Calculations on Sc5Al3N8 (scandium aluminum nitride) [Pmmm, #47] with HSE yield a formation energy per atom of -1.7 eV atom⁻¹.
With LDA, we obtain for La2Hf2O7 [C2/m] (remark: doubtful: it includes the strain energy of another functional's geometry) a formation energy per atom of -3.7 eV atom⁻¹.
Calculations on intermetallic Y2CuGa [P4/mmm, #123] with MACE-MPA-0 (machine-learned potential) yield a formation energy per atom of -0.4 eV atom⁻¹.
With r²SCAN+SOC, we obtain for Cu4Si [Cmmm] a formation energy per atom of 0.1 eV atom⁻¹.
With RPA@r²SCAN, we obtain for VFe4AlGe2 (vanadium iron aluminum germanide) [R-3m, #166] a formation energy per atom of -0.2 eV atom⁻¹.
Calculations on intermetallic Fe3PbSn2 [P6/mmm, #191] with MACE-MPA-0 (machine-learned potential) (remark: not the ground state) yield a formation energy per atom of 0.1 eV atom⁻¹.
Calculations on intermetallic VMo3Cu4Al4 [I4mm, #107] with r²SCAN+SOC yield a formation energy per atom of -0.2 eV atom⁻¹.
With r²SCAN+D3(BJ)-ATM, we obtain for BaSrN2Cl [P-1, #2] a formation energy per atom of -1.5 eV atom⁻¹.
With optPBE-vdW, we obtain for BSe [P63mc] a formation energy per atom of 0.7 eV atom⁻¹.
With r²SCAN, we obtain for Cs4H3Br [Pmmm] a formation energy per atom of -0.7 eV atom⁻¹.
With LDA, we obtain for InPd2Cu [Fm-3m] a formation energy per atom of -0.4 eV atom⁻¹.
Calculations on intermetallic ScLiGaAl [Pmmm, #47] with GGA-PBEsol yield a formation energy per atom of -0.4 eV atom⁻¹.
Calculations on MgScNS [P4/mmm, #123] with GGA-PBEsol yield a formation energy per atom of -1.4 eV atom⁻¹.
With TM, we obtain for intermetallic MgZrAuAg [F-43m, #216] a formation energy per atom of -0.3 eV atom⁻¹.
Calculations on intermetallic ScTiPt2 [P4/mmm, #123] with GGA-PBEsol yield a formation energy per atom of -1.0 eV atom⁻¹.
With GGA-PBEsol, we obtain for intermetallic Ti2MoNi [Fm-3m, #225] a formation energy per atom of -0.3 eV atom⁻¹.
With r²SCAN+D3(BJ)-ATM, we obtain for AgInCl3Br [P1, #1] (remark: doubtful: it includes the strain energy of another functional's geometry) a formation energy per atom of -1.1 eV atom⁻¹.
With r²SCAN, we obtain for Sb3Al3N2As4 [P3m1, #156] a formation energy per atom of 0.0 eV atom⁻¹.
With TPSS, we obtain for intermetallic TiIr [Cmmm, #65] a formation energy per atom of -0.9 eV atom⁻¹.
Calculations on YWO4 (yttrium tungsten oxide) [Cmmm, #65] with LAK (remark: doubtful: it includes the strain energy of another functional's geometry) yield a formation energy per atom of -2.9 eV atom⁻¹.
With r²SCAN, we obtain for YSnN2 (yttrium tin nitride) [R-3m, #166] (remark: doubtful) a formation energy per atom of -0.5 eV atom⁻¹.
With LDA, we obtain for intermetallic CaYRh2 [P4/mmm, #123] a formation energy per atom of -0.6 eV atom⁻¹.
With LDA, we obtain for Tl3NbSe4 (thallium niobium selenide) [I-43m, #217] (remark: doubtful: it includes the strain energy of another functional's geometry) a formation energy per atom of -0.5 eV atom⁻¹.
Calculations on Hf2TaNbC4 (hafnium tantalum niobium carbide) [Cmmm, #65] with r²SCAN yield a formation energy per atom of -0.9 eV atom⁻¹.